DFT results

DFT-r2SCAN run on Ag3ThBr8 (R-3m) finished: mean spins with what they induce (Ag) = 0.18 μB
DFT-r2SCAN run on Ir2PdF9 (P321, no. 150) finished: mean spins with what they induce (Pd) = 1.81 μB, mean spins with what they induce (Ir) = 0.59 μB
DFT-r2SCAN run on Cu3MgFe2O8 (R-3m) finished: mean spins with what they induce (Fe) = 2.5 μB
r2SCAN+rVV10 run on C7H4CoO2S (C2/c) finished: mean spins with what they induce (Co) = 3 μB
DFT-r2SCAN run on Sn2FeLa8 (C2/m, no. 12) finished: mean spins with what they induce (Fe) = 1.42 μB
r2SCAN+U run on Na2NiZr(P2O7)2 (P1) finished: mean spins with what they induce (Ni) = 2 μB
DFT-r2SCAN run on LiBa2Fe2N3 (C2/c) finished: mean spins with what they induce (Fe) = 2.93 μB
r2SCAN+U run on NaMnAlF6 (P-31c) finished: mean spins with what they induce (Mn) = 5 μB
r2SCAN+U run on KVS2O8 (C2/m, no. 12) finished: mean spins with what they induce (V) = 2 μB
DFT-r2SCAN run on AgLiCs2F6 (P-3m1, no. 164) finished: mean spins with what they induce (Ag) = 2 μB
r2SCAN+U run on MnFeSi2O6 (C2/c) finished: mean spins with what they induce (Mn) = 5 μB, mean spins with what they induce (Fe) = 4 μB
r2SCAN+U run on LiEuH3 (Pm-3m) finished: mean spins with what they induce (Eu) = 7 μB